DFT results

Task: estimate the r2SCAN+D3(BJ) result for CH₈N₄O₄Te (P1̄) (+2% biaxial strain in the (100) plane).
Answer: lattice constant a 6.702 Å, lattice constant b 7.141 Å, lattice constant c 7.950 Å, density 2.636 g/cm³, mean distance to the nearest neighbour 1.236 Å and shortest distance from N to its first shell of neighbours 1.009 Å

Q: What does r²SCAN give for SiN (Pnnm) (at 8 GPa)?
A: The lattice constant a is 4.663 Å, the lattice constant b is 7.079 Å, the lattice constant c is 2.854 Å, the density is 2.967 g/cm³ and the mean distance to the nearest neighbour is 1.721 Å.
Experiment gives SiN (phase not stated) at ambient pressure a density of 3.17 g/cm³ (silicocyanogen, (Si2N2)x).